Simulation summary

Compound, Method, Remark, Result
"silicon lanthanum oxynitride glass (La/(Si+La) = 0.4, N/(N+O) = 0.25)", r2SCAN+rVV10, a learned potential made the glass, density (d) 4.412 g/cm³; elastic modulus 93.0 GPa; mean cationic coordination number ⟨CN⟩ 5.18; mean nearest-neighbour bond distance 2.137 Å; formation energy per atom -2.82 eV atom⁻¹
amorphous Hf71Lu29 oxynitride with 13% N, r²SCAN, a learned potential made the glass, static k value 19.7
amorphous Ta95Si5 oxide, r2SCAN+rVV10, a learned potential made the glass, density (d) 7.211 g/cm³; elastic modulus 89.2 GPa; mean cationic coordination number ⟨CN⟩ 5.47; mean nearest-neighbour bond distance 1.936 Å; formation energy per atom -3.01 eV atom⁻¹
"silicon magnesium oxynitride glass (Mg/(Si+Mg) = 0.1, N/(N+O) = 0.16)", r²SCAN, a learned potential made the glass, static k value 5.21
"silicon-carbon-nitrogen-hydrogen glass (20 at.% Si, 31 at.% C, 15 at.% N and 34 at.% H, 2.507 g/cc)", r2SCAN with HSE06's shift, a learned potential made the glass; this method failed a lab check: refractive index, RI at 633 nm 2.148
amorphous As30Se70, r2SCAN with HSE06's shift, a learned potential made the glass, RI at 1550 nm 2.810
Si₀.₆₄Al₀.₃₆O₁.₈₂ glass, r²SCAN, a learned potential made the glass, static k value 4.95
S₀.₂₈₆As₀.₂₇Te₀.₂₆₄Si₀.₁₈ glass, r2SCAN+D3, a learned potential made the glass, formation energy per atom -0.191 eV atom⁻¹